Methoxo(methyl)bis(methylcyclopentadienyl)hafnium adsorbed on a-Al2O3 (7.2 OH/nm²) (2.22 nm² cell) was studied in transition-state theory on ωB97M-V//r²SCAN+rVV10 (remark: not checked against measurements; includes a rearrangement of the surface; one patch of a glass that a learned potential made; the slab has a lower form), where its Arrhenius activation energy of molecular desorption (250 °C) equals 1.44 eV, its log10 of the rate constant of molecular desorption in s⁻¹ (150 °C) equals 5.5, its log10 of the rate constant of molecular desorption in s⁻¹ (250 °C) equals 8.8, its log10 of the rate constant of molecular desorption in s⁻¹ (350 °C) equals 11.0 and its log10 of the rate constant of molecular desorption in s⁻¹ (450 °C) equals 12.6.

An O atom (bonded to 2 In and 1 Ga at 1.83 to 2.11 Å) in a-InGaZnO (In:Ga:Zn = 3:1:2) (defect-free, quenched sample 5) was studied in LAK on r²SCAN geometries (remark: such values missed their lab check; a learned potential made the glass), where its quadrupole coupling C_Q of ¹⁷O equals 4.23 MHz.

the reaction AlCpCl* → AlCl* + (Cp)* on Al-terminated RuAl(100) was studied in RPBE//rev-vdW-DF2 (remark: no saddle, and the path may rise further), where its energy of the proposed path's top above the adsorbed reactant equals 0.54 eV.

Within rev-vdW-DF2, benzaldehyde adsorbed on Ru(0001), with a quarter layer of O in hcp hollows (2×2) (coverage 0.99 per nm², intact) (remark: a bond of the surface opens) is found to have a shortest bond from adsorbate O to surface Ru of 2.03 Å.

Within r²SCAN+rVV10, lutetium and tantalum co-doped HfO2, monoclinic P21/c polymorph, 3.12% and 3.12% of cation sites respectively (stress-free, one quasi-random Hf30LuTaO64 cell) (remark: not checked against measurements) is found to have a mean optical permittivity of 4.60.

Within PBEsol on HSE06 geometries, Y_Si in beta-silicon nitride (charge +1, spin 1, about Cs symmetry) is found to have a net spin on all the N atoms of 1.96 electrons, a net spin on all the Si atoms of 0.04 electrons and a net spin on all the Y atoms of 0.00 electrons.

a substrate-free HfO2 film 5 cation layers thick, cut parallel to the (-111) plane of the monoclinic P21/c crystal (with 1 HCl taken up on each face per 44 Å² cell) was studied in LDA on r²SCAN+rVV10 geometries (remark: not checked against measurements; sensitive to the arrangement of H), where its magnitude of the difference between its faces' vacuum levels equals 0.00 eV.

Within r2SCAN, an In atom (with a share of the trapped electrons; neighbours O at 2.16, 2.16, 2.20 and 2.25 Å; nearest metal Ga at 2.65 Å; 1.69 Å from the defect) at an O vacancy (charge 0; the missing O was bonded to 3 In and 1 Ga; nearest metals In at 1.7 Å, Ga at 1.8 Å, In at 2.4 Å, In at 2.6 Å and Zn at 3.3 Å) in amorphous InGaZnO4 of low density (5.53 g/cm³) (remark: such values missed their lab check, which had only other elements; a learned potential made the glass) is found to have a quadrupole coupling C_Q of ¹¹⁵In of 240 MHz and a field-gradient asymmetry η of 0.36.

Within transition-state theory on optB88-vdW//r²SCAN+rVV10 (no better than guessing on published processes), the initial uptake of tricarbonyl(trimethylenemethane)ruthenium after the inhibitor thiophene (100 Pa; a layer with a one-molecule gap in each cell wherever it stays) on pristine Ru(0001) compared to a-SiO2 with a surface OH density of 4.1 per nm² (precursor at 10 Pa) (remark: r2SCAN+rVV10 missed its lab check on sticking probabilities; first steps on ideal surfaces, not a film's selectivity; one patch of a glass that a learned potential made; the limits are for a further step that takes 1 s or no time; the reference surface relaxed to a lower form; the slab has a lower form; this approach missed its lab check on selectivity; uptake on Ru(0001) is rough) is found to have a lower limit of log10 of the uptake rate on Ru(0001) over that on SiO2 (250 °C) of 3.1, a lower limit of log10 of the uptake rate on Ru(0001) over that on SiO2 (350 °C) of 2.7, a upper limit of log10 of the uptake rate on Ru(0001) over that on SiO2 (250 °C) of 5.3 and a upper limit of log10 of the uptake rate on Ru(0001) over that on SiO2 (350 °C) of 6.6.

body-centered cubic Mo(110) with one adsorbed C atom in each surface cell (112 Å² surface cell) was studied in r2SCAN (remark: not checked against measurements), where its fraction of reflected electrons that keep their in-plane wavevector equals 0.71 and its fraction of electrons reflected into another band equals 0.22.

the gas-phase dissociative electron attachment e⁻ + Cu(acac)(N2) → Cu(N2)⁻ + acac (acac: acetylacetonato) was studied in B2GP-PLYP-D3(BJ)//ωB97X-D3(BJ) (remark: not checked against measurements), where its thermochemical threshold energy at 0 K equals 3.28 eV.

a (Ga2Al)≡N• dangling bond near the Si3N4/polar Al0.25Ga0.75N interfaces (1.0 Å into the Al0.25Ga0.75N from interface 2, the N face, (000-1), of Al0.25Ga0.75N against Si3N4, total charge 0, reaction: N• + H2 → N-H + H) was studied in r2SCAN (remark: one path at one site in one model; the bonds that change differ from those named; the released atom ends up bonded, not free; an end point may not be fully relaxed; more than one step, with one saddle converged; the path dips below its start; the path dips below its end; only H's modes are counted; not checked against measurements), where its zero-point correction to the forward barrier (with hydrogen) equals -0.001 eV, its zero-point correction to the forward barrier (with deuterium) equals -0.001 eV, its zero-point correction to the reverse barrier (with hydrogen) equals -0.065 eV, its zero-point correction to the reverse barrier (with deuterium) equals -0.046 eV, its zero-point correction to the reaction energy (with hydrogen) equals 0.064 eV and its zero-point correction to the reaction energy (with deuterium) equals 0.046 eV.

An O atom (neighbours Ga at 1.97 Å (which has 5 O), Ga at 2.07 Å (4 O), Zn at 2.14 Å (4 O), In at 2.14 Å (4 O); 2.35 Å from the defect) with the most spin in its sphere at an O vacancy (charge +1; the missing O was bonded to 1 In, 1 Ga and 1 Zn; nearest metals Ga at 1.7 Å, Zn at 1.9 Å, In at 2.1 Å, Zn at 3.3 Å and In at 3.4 Å) in a-InGaZnO (In:Ga:Zn = 2:1:2) was studied in LAK on r²SCAN geometries (remark: not checked against measurements; a learned potential made the glass; this form is never the stable one in HSE06), where its isotropic ¹⁷O hyperfine coupling equals -103 MHz, its principal ¹⁷O hyperfine value (smallest in size) equals -88.0 MHz, its principal ¹⁷O hyperfine value (middle in size) equals -88.0 MHz and its principal ¹⁷O hyperfine value (largest in size) equals -134 MHz.

scission of surface-bound CH3NH2 into surface-bound CH3 and NH2 on the Al/Ni termination of NiAl(110) was studied in harmonic transition-state theory on r²SCAN+rVV10//rev-vdW-DF2 (remark: the same calculation in rev-vdW-DF2 missed its lab check on barriers), where its log10 of the forward rate constant in s⁻¹ (200 °C) equals -6.5, its log10 of the forward rate constant in s⁻¹ (300 °C) equals -2.8, its log10 of the forward rate constant in s⁻¹ (400 °C) equals -0.2, its log10 of the backward rate constant in s⁻¹ (300 °C, per site at unit coverages) equals -1.5 and its log10 of the reaction probability per collision from the gas (300 °C) equals -9.6.

Within r2SCAN, polar orthorhombic (Pca21) HfO2 with Y on 6.25% of the cation sites and Nb on 6.25% of the cation sites (stress-free, one quasi-random Hf28Y2Nb2O64 cell, single domain, axis 1 the long one and 3 along the polarization as counted from fluorite) (remark: not checked against measurements) is found to have a piezoelectric constant e33 of -1.34 C/m², a piezoelectric constant e31 of -2.04 C/m², a piezoelectric constant e32 of -1.55 C/m², a piezoelectric constant e15 of -0.31 C/m² and a piezoelectric constant e24 of 0.69 C/m².

Within DD-PBE0 on HSE06 geometries, the Zn_Si–Cu_i pair in diamond cubic silicon (charge 0, spin 1/2, about Cs symmetry, nucleus: Zn with 4 Si at 2.27 to 2.55 Å and 1 Cu at 2.32 Å, part of the defect, 2.55 Å from the atom with the most spin) (remark: the sign means little, as η is near 1) is found to have a quadrupole coupling eQVzz/h of ⁶⁷Zn of -34.5 MHz.

cubic Laves phase Al2La [Fd-3m] (r2SCAN structure) was studied in r²SCAN+SOC + Boltzmann transport with a constant mean free path (remark: the same calculation in r2SCAN missed its lab check), where its apparent carrier density from the size of the mean Hall coefficient at 295 K equals 1.68 ×10²² cm⁻³ and its Hall mobility at 295 K per nm of mean free path equals 2.24 cm²/(V s).

Within r2SCAN, F_Ge in diamond-cubic germanium [Fd-3m, No. 227] is found to have a Bader charge of the F atom (defect charge 0) of -0.79 e, a Bader charge of the F atom (defect charge -1) of -0.80 e and a Bader charge of the F atom (defect charge -3) of -0.79 e.

CNH2 on Cu(111) was studied in rev-vdW-DF2, where its shortest bond from adsorbate C to surface Cu equals 1.91 Å, its C-N bond length within the adsorbate equals 1.33 Å and its N-H bond length within the adsorbate equals 1.02 Å.

Within HSE06, Hf monovacancy in a freestanding 1T-phase HfS2 monolayer (remark: such sites, shapes and spins missed their lab check) is found to have a net spin moment (charge +2) of 0.0 μB, a net spin moment (charge +1) of 1 μB, a net spin moment (charge 0) of 0.0 μB, a net spin moment (charge -1) of 1 μB and a net spin moment (charge -2) of 0.0 μB.

Within rev-vdW-DF2, CCCHO* dissociation to CHCC* + O* at the (211) surface of rhodium (remark: this method missed its lab check) is found to have an activation barrier from the adsorbed reactant of 1.02 eV.

The reaction O-SiMe2(NMe2)* + MeOH → O-SiMe2(OMe)* + HNMe2 (co-reactant's ligand exchange; following O-H* + SiMe2(NMe2)2 → O-SiMe2(NMe2)* + HNMe2; the grafted Si is bonded to one O of the surface) on silanol-terminated SiO2(101) in the α-cristobalite structure, αOH = 4.9 OH/nm² (single silanols only) (1.63 nm² cell) was studied in ωB97M-V//r²SCAN+rVV10 (remark: not checked against measurements), where its adsorption energy before reaction (negative if bound) equals -0.75 eV, its reaction energy (from the separated reactants to the separated products) equals -0.34 eV and its reaction energy (from the separated reactants to the separated products, at the best site found) equals -0.44 eV.

Within ωB97M-V//ωB97X-D3(BJ), the gas-phase dissociative ionization e⁻ + ScH(vinyl)2 → Sc(vinyl)2⁺ + H + 2 e⁻ (remark: not checked against measurements) is found to have a thermochemical threshold energy at 0 K of 8.74 eV.

Within r2SCAN, a Ti vacancy in a stack of monoclinic ZrO2(010) between TiN(001) electrodes with 5.5 more O per nm² (in the electrode's outer plane at interface 1, at a site bonded to 5 N + 1 O, 9.2×10¹³ per cm²) (remark: one site in one model; not checked against measurements) is found to have a formation energy at the electrode's Fermi level (against hcp Ti) of 4.44 eV.